Calculated properties

ωB97M(2)//PBE0-D3(BJ) gives the gas-phase reaction W(nPr)Cl5 → WCl5 + nPr (remark: spin-orbit coupling is treated only roughly) a BDE at 298 K of 116.9 kJ/mol.
binary-encounter-Bethe (BEB) theory on Hartree-Fock orbitals with an ωB97M-V threshold predicts that gaseous ReF3 (name: rhenium trifluoride) (remark: not checked against measurements; Hartree-Fock's electronic state may differ from DFT's) has a total electron-impact ionization cross section Q_ion(70 eV) of 6.74 Å², a total electron-impact ionization cross section Q_ion(100 eV) of 7.12 Å², a total electron-impact ionization cross section Q_ion(200 eV) of 6.43 Å², a total electron-impact ionization cross section Q_ion(500 eV) of 4.21 Å² and a total electron-impact ionization cross section Q_ion(1000 eV) of 2.68 Å².
TASK predicts that a Si dangling bond (backed by three Si, a model of the Pb1 centre) near the interface of Si(001) with a nitrided SiO2 layer (0.6 Å from interface 2 on the Si side) (remark: one site in one model; the same calculation in HSE06 failed its lab check) has a (0/-1) charge transition level above the Si VBM of 0.64 eV.
harmonic transition-state theory on r2SCAN+rVV10//rev-vdW-DF2 gives the dissociation of adsorbed IrCl₃ into adsorbed IrCl₂ and Cl on Ir(111) (remark: the same calculation in rev-vdW-DF2 missed its lab check on barriers; it probably has a faster way to split) a log₁₀ of the forward rate constant k_f (s⁻¹) at 200 °C of 9.3, a log₁₀ of the forward rate constant k_f (s⁻¹) at 300 °C of 9.9, a log₁₀ of the forward rate constant k_f (s⁻¹) at 400 °C of 10.4 and a log10 of the reaction probability per incident gas molecule at 300 °C of 0.0.
RPBE-D3//r2SCAN+rVV10 predicts that NH3 on the monoclinic HfO2(-111) facet, hydroxylated with 2.3 terminal and 2.3 bridging OH per nm² and carrying 2.3 H2O per nm² (associative (non-dissociative) adsorption at 0.76 nm⁻²) (remark: not checked against measurements) has an E_ads (negative for stable adsorption) of -1.00 eV.
r2SCAN+rVV10 predicts that a free-standing (110) film of 8 cation layers cut from cubic (Fm-3m) ZrO2 (with 2 H2O taken up on each face per 36 Å² cell) (remark: not checked against measurements; the film left that phase as it relaxed, and what it became depends on the search) has a slab energy in excess of the bulk crystal and free H2O at 0 K, divided by the total area of both surfaces of -0.082 J m⁻² and a ΔE vs. bulk m-phase (P21/c) and free H2O at 0 K of 114.7 meV per cation.
B2GP-PLYP-D3(BJ)//ωB97X-D3(BJ) gives the gas-phase dissociative ionization e⁻ + RuMeF → RuF + CH3⁺ + 2 e⁻ (remark: not checked against measurements) a thermochemical threshold E_th(0 K) of 12.25 eV.
DFT (r2SCAN) predicts that the 12 O atoms (those within 4 Å of the defect) at interstitial H (charge -1; as H on metal; nearest metals In at 1.8 Å, Zn at 1.9 Å, In at 2.3 Å, Ga at 2.5 Å and Zn at 3.4 Å) in amorphous mixed oxide of indium, gallium and zinc in the atomic proportions 5:1:3 (remark: not checked against measurements; a learned potential made the glass; usually not the lowest form at this charge; without the cell's charged background, about 0.2 eV higher per unit of positive charge) has a mean O 1s ΔBE (initial state, same atoms, defective minus defect-free) of -0.15 eV.
HSE06-D3(BJ)//r2SCAN+rVV10 predicts that the reaction Ge2H6(g) → GeH3* + GeH3* (dissociative adsorption; GeH3 goes to the Si atom and GeH3 to the Ge atom) at two bonded surface atoms (bare Si and bare Ge) on otherwise H-terminated Si(110) (1.25 nm² slab cell) (remark: not checked against measurements; other bonds change too; the product isn't quite the equation's) has a reaction energy relative to the separated reactants of -1.10 eV.
r2SCAN + harmonic transition-state theory gives a regular Al–O bond near the a-Al2O3/bixbyite In2O3(001) interface (2.0 Å into the amorphous Al2O3 from interface 2, total charge 0, reaction: Al-O + H2 → Al-H + H-O) (remark: one path at one site in one model; may include a change elsewhere in the stack; an end point may not be fully relaxed; the path dips below its start; only H's modes are counted, with one too many at the saddle; no tunnelling; not checked against measurements) a H/D KIE for the forward step at 125 °C of 2.1 and a H/D KIE for the forward step at 400 °C of 1.6.
HSE06 (relaxed in HSE06) predicts that interstitial H in amorphous In-Ga-O with an In/Ga atomic ratio of 1/2 (N = 180 atoms, sample 7, E_F − E_CBM = 0, with respect to ½H2) (remark: a learned potential made the glass; not checked against measurements) has a defect formation energy at the lowest-energy site, q = +1 of -0.81 eV, a lowest formation energy over sites at charge -1, considering only hydride configurations at -1 of 0.52 eV and a defect formation energy at the lowest-energy site (q = -1, OH beside two trapped electrons) of 0.14 eV.
PBEsol (partly with r2SCAN force constants) + T-matrix and Boltzmann transport gives Au on Sn's site in rutile SnO2 (space group P42/mnm) (charge +1, no free-carrier scattering, 1e20 defects/cm³) (remark: the same calculation in r2SCAN missed its lab check on dopants that give free carriers) an average defect scattering rate of 1.5 THz phonons from mass contrast alone of 0.58 ns⁻¹, an average defect scattering rate of 2 THz phonons from mass contrast alone of 3.1 ns⁻¹, an average defect scattering rate of 3 THz phonons from mass contrast alone of 30 ns⁻¹, an average defect scattering rate of 4 THz phonons from mass contrast alone of 18 ns⁻¹, an average defect scattering rate of 6 THz phonons from mass contrast alone of 11 ns⁻¹ and an average defect scattering rate of 8 THz phonons from mass contrast alone of 19 ns⁻¹.
r2SCAN + Boltzmann transport gives CaCu5 (space group P6/mmm) (remark: this method missed its lab check) a ρ_a(373 K), phonon-limited of 9.30 μΩ-cm, a phonon-limited electrical resistivity along c at 373 K of 4.89 μΩ-cm and a direction-averaged phonon-limited resistivity at 373 K of 7.15 μΩ-cm.
DFT (PBEsol) predicts that the band of the symmetric C-H stretch of CH2 bonded to C and S (one mode per cell) at the reacting site after the step EtSH → SEt* + H* (EtSH dissociates at a bond to H) on bare Co(0001) surface (lateral cell size 0.8 nm²) (remark: the product may have lower forms) has an average interatomic distance in the bonds that stretch of 1.103 Å.
ωB97M-V/SMD//B3LYP-D4 predicts that the aqueous cleavage of the Ga-O bond of GaF2(H2O)-OGa(OH)2(H2O) (a cluster model of Ga2O3) by water (3 further explicit waters, in pure water, hydrolysis) (remark: this method missed its lab check; includes the metal's uptake of water; the metal may hold too few waters; forms with a further bridge, which can be much lower, were left out) has a Gibbs free energy of the reactant complex relative to the separated reactants at 25 °C of -29.6 kJ/mol, a ΔG(separated reactants → TS) at 25 °C for Ga–O rupture of 11.9 kJ/mol and a Gibbs free energy of the product complex relative to the separated reactants at 25 °C of -7.6 kJ/mol.
ωB97M-V//r2SCAN+rVV10 gives the reaction [C5H13O2Si]* + Ru(tmm)(CO)3 → [C5H13O2Si]Ru(tmm)(CO)2* + CO (Ru(tmm)(CO)3 = tricarbonyl(trimethylenemethane)ruthenium) at a full inhibitor layer of trimethoxy(propyl)silane (bound by Si(nPr)(OMe)3 + H* → SiC5H13O2* + CH4O; 1.6 per nm²) on a-Ta2O5 (4.7 OH/nm²) (lateral cell area: 1.27 nm²) (remark: not checked against measurements; one patch of a glass that a learned potential made; the slab has a lower form) an adsorbed-product state energy with respect to the isolated reactants of 0.56 eV and an E(separated products) − E(separated reactants) of 0.74 eV.